When ordered HgS0.8Te0.2 [#82] is calculated with Stillinger-Weber (force field), the bulk modulus is 62 GPa.